According to DFT-PBEsol, LaNi2Sn2 in I4/mmm (at 2 GPa) has a cell volume per atom of 19.9 Å³ per atom.